DFT results

r2SCAN gives MgGeAs₂ (P3m1, #156) (remark: doubtful) an E_f of -0.23 eV per atom.

vdW-DF-C09 gives CdZn₂Te₃ (I-4m2, #119) an E_f of -0.26 eV per atom.

PBEsol gives BPSe4 (I-4) an E_f of -0.08 eV per atom.

PET-OMAD-S (machine-learned potential) gives B₃P₂N (Imm2, #44) an E_f of -0.44 eV per atom.

LDA gives ScCuS2 (P3m1) an E_f of -1.46 eV per atom.

PBEsol gives RhNiAl₂ (P4/mmm, #123) an E_f of -0.87 eV per atom.

PET-OMat-S (machine-learned potential) gives WMoSi (F-43m, #216) an E_f of 0.54 eV per atom.

PBE gives Cu₃Rh (Pm-3m, #221) an E_f of 0.05 eV per atom.

PET-OMat-S (machine-learned potential) gives TaRuRhAl (P4mm, #99) an E_f of -0.67 eV per atom.

Measurements on NiAl3 (orthorhombic, Pnma) find a formation enthalpy of -150.6 kJ/mol (298 K). revPBE gives NiAl3 (P-6m2) (remark: doubtful: it includes the strain energy of another functional's geometry) an E_f of -0.18 eV per atom.

PBE gives ordered Mg₀.₅Zn₀.₅Te (P6₃mc, #186) an E_f of -0.58 eV per atom.

PBEsol+SOC predicts that MgGeN₂ (P3m1, #156) (remark: doubtful: it includes the strain energy of another functional's geometry) has an E_f of -0.47 eV per atom.